We ran r²SCAN+rVV10 with HSE06 band edges on Al on Ge's site in Ag2CdGeTe2Se2 (space group C2) (in the growth that favours it most) and found that its formation energy with the Fermi level at midgap is 0.66 eV. When a cobalt atom occupying a strontium lattice site in Sr$_4$SeS$_3$ (space group C2/m) (Wyckoff 4i, x = 0.37, y = 0, z = 0.13, growth conditions giving the defect its lowest formation energy) is calculated with r²SCAN+rVV10 with HSE06 band edges (remark: further charges may be stable), the formation energy with the Fermi level at midgap is 1.74 eV. We ran r²SCAN+rVV10 with HSE06 band edges on a zirconium atom occupying a scandium lattice site in ScVTe$_2$O$_8$ (space group P2$_1$/c) (defect formation energy minimized over growth conditions) (remark: further charges may be stable) and found that its formation energy with the Fermi level at midgap is -0.18 eV. We ran r²SCAN+rVV10 with HSE06 band edges on Nb on Hf's site in KAgHfTe2Se (space group P21/m) (in the growth that favours it most) and found that its formation energy with the Fermi level at midgap is 0.49 eV. When antisite calcium on the bismuth sublattice in CaBi$_2$O$_4$ (space group C2/m) (defect formation energy minimized over growth conditions) is calculated with r²SCAN with HSE06 band edges, the formation energy with the Fermi level at midgap is 0.84 eV. We ran r²SCAN+rVV10 with HSE06 band edges on an arsenic monovacancy in As$_2$Se$_2$S (space group C2/m) (Wyckoff 4i, x = 0.11, y = 0, z = 0.42, growth conditions giving the defect its lowest formation energy) (remark: further charges may be stable) and found that its formation energy with the Fermi level at midgap is 0.24 eV. We ran r²SCAN+rVV10 with HSE06 band edges on a nitrogen monovacancy in Zn(NH$_3$)CO$_3$ (space group Pna2$_1$) (chemical potentials set by the host's decomposition products) and found that its formation energy with the Fermi level at midgap is 3.14 eV. When a native strontium interstitial in BaSr$_2$F$_6$ (space group I4/mmm) (defect formation energy minimized over growth conditions) is calculated with r²SCAN with HSE06 band edges (remark: further charges may be stable), the formation energy with the Fermi level at midgap is -2.50 eV. We ran r²SCAN+rVV10 with HSE06 band edges on a sulfur monovacancy in RbNaS (space group P4/nmm) (defect formation energy minimized over growth conditions) (remark: further charges may be stable) and found that its formation energy with the Fermi level at midgap is 0.08 eV. We ran r²SCAN with HSE06 band edges on Fe on Ca's site in cubic antiperovskite Ca3GeO (space group Pm-3m) (in the growth that favours it most) and found that its formation energy with the Fermi level at midgap is 2.42 eV. We ran r²SCAN with HSE06 band edges on an aluminum atom occupying a silicon lattice site in SiO$_2$ (silicon(IV) oxide) (space group I$\bar{4}$2d) (defect formation energy minimized over growth conditions) (remark: further charges may be stable) and found that its formation energy with the Fermi level at midgap is 0.79 eV. When a tellurium atom occupying an antimony lattice site in WSb$_2$O$_6$ (space group P$\bar{1}$) (Wyckoff 2i, x = 0.13, y = 0.57, z = 0.67, growth conditions giving the defect its lowest formation energy) is calculated with r²SCAN with HSE06 band edges, the formation energy with the Fermi level at midgap is -0.26 eV. We ran r²SCAN with HSE06 band edges on antisite nitrogen on the zinc sublattice in ZnWN$_2$ (space group P6$_3$/mmc) (chemical potentials set by the host's decomposition products) and found that its formation energy with the Fermi level at midgap is 2.52 eV. We ran r²SCAN+rVV10 with HSE06 band edges on an oxygen atom occupying a selenium lattice site in cinnabar-type mercury(II) selenide (defect formation energy minimized over growth conditions) (remark: further charges may be stable) and found that its formation energy with the Fermi level at midgap is 0.78 eV. When a hydrogen interstitial defect in Zn$_7$P$_{10}$ (space group Fdd2) (defect formation energy minimized over growth conditions) is calculated with r²SCAN with HSE06 band edges, the formation energy with the Fermi level at midgap is 1.16 eV. We ran r²SCAN with HSE06 band edges on a native gold interstitial in Au$_2$(Se$_2$O$_5$)(SeO$_3$)$_2$ (space group C2/c) (chemical potentials set by the host's decomposition products) (remark: further charges may be stable) and found that its formation energy with the Fermi level at midgap is 1.38 eV. When a zirconium atom occupying a scandium lattice site in Sc(TeO$_3$)F (space group Pnna) (4c position, (x, y, z) = (0.25, 0, 0.18), growth chemical potentials minimizing the defect's E$_{form}$) is calculated with r²SCAN with HSE06 band edges, the formation energy with the Fermi level at midgap is 0.30 eV. When an oxygen monovacancy in Ba$_3$ZnON$_2$ (space group P4/mmm) (defect formation energy minimized over growth conditions) is calculated with r²SCAN with HSE06 band edges (remark: further charges may be stable), the formation energy with the Fermi level at midgap is 0.30 eV. When an oxygen monovacancy in ScNbO$_4$ (scandium orthoniobate) (space group Pnc2) (4c position, (x, y, z) = (0.19, 0.21, 0.29), growth chemical potentials minimizing the defect's E$_{form}$) is calculated with r²SCAN with HSE06 band edges (remark: further charges may be stable), the formation energy with the Fermi level at midgap is -0.20 eV. When a chlorine atom occupying an oxygen lattice site in scheelite-type potassium tetraoxotechnetate(VII) (defect formation energy minimized over growth conditions) is calculated with r²SCAN with HSE06 band edges, the formation energy with the Fermi level at midgap is 1.26 eV. We ran r²SCAN with HSE06 band edges on a lithium atom occupying a magnesium lattice site in alpha-magnesium silver antimonide (defect formation energy minimized over growth conditions) and found that its formation energy with the Fermi level at midgap is 0.11 eV. We ran r²SCAN+rVV10 with HSE06 band edges on a holmium atom occupying a mercury lattice site in MgHgCd$_2$Se$_4$ (space group I$\bar{4}$2m) (defect formation energy minimized over growth conditions) and found that its formation energy with the Fermi level at midgap is 0.71 eV. When F on O's site in In3PO4 (space group P63) (site 6c at 0.13 0.55 0.62, in the growth that favours it most) is calculated with r²SCAN with HSE06 band edges, the formation energy with the Fermi level at midgap is 1.27 eV. When an oxygen monovacancy in BaAg$_2$MgV$_2$O$_8$ (space group P$\bar{3}$) (6g position (0.09, 0.33, 0.68), host decomposition products as atomic reservoirs) is calculated with r²SCAN with HSE06 band edges, the formation energy with the Fermi level at midgap is 3.27 eV. We ran r²SCAN with HSE06 band edges on a fluorine atom occupying an oxygen lattice site in Sc$_2$TeO$_6$ (scandium tellurate) (space group P4$_2$/mnm) (4f site at (0.29, 0.29, 0), at the chemical potential limit giving the lowest defect formation energy) and found that its formation energy with the Fermi level at midgap is 0.70 eV. We ran r²SCAN with HSE06 band edges on H vacancy in Ba(OH)Br (space group Pnma) (in the growth that favours it most) and found that its formation energy with the Fermi level at midgap is 0.63 eV. When an indium atom occupying a cadmium lattice site in CdSiSb$_2$ (space group I$\bar{4}$2d) (defect formation energy minimized over growth conditions) is calculated with r²SCAN+rVV10 with HSE06 band edges, the formation energy with the Fermi level at midgap is 0.48 eV. When a selenium atom occupying a phosphorus lattice site in MnP$_4$ (manganese tetraphosphide) (space group Cc) (4a position (0.2, 0.25, 0.44), optimal growth conditions for forming this defect) is calculated with r²SCAN with HSE06 band edges (remark: further charges may be stable), the formation energy with the Fermi level at midgap is 1.17 eV. We ran r²SCAN+rVV10 with HSE06 band edges on a mercury monovacancy in Hg$_2$ZnTe$_3$ (space group Cc) (4a position (0, 0.08, 0), optimal growth conditions for forming this defect) (remark: further charges may be stable) and found that its formation energy with the Fermi level at midgap is 0.93 eV. When Li on Zn's site in Cd4ZnTe5 (space group R3m) (in the growth that favours it most) is calculated with r²SCAN+rVV10 with HSE06 band edges, the formation energy with the Fermi level at midgap is -0.11 eV. When an aluminum atom occupying a silicon lattice site in clinoenstatite (magnesium metasilicate) (Wyckoff site 4e at 0.05, 0.16, 0.82, growth conditions giving the lowest defect formation energy) is calculated with r²SCAN with HSE06 band edges, the formation energy with the Fermi level at midgap is 0.01 eV. We ran r²SCAN with HSE06 band edges on a nitrogen atom occupying an oxygen lattice site in K2NiF4-type calcium orthosilicate (4c position, (x, y, z) = (0, 0.5, 0), growth chemical potentials minimizing the defect's E$_{form}$) and found that its formation energy with the Fermi level at midgap is 1.18 eV.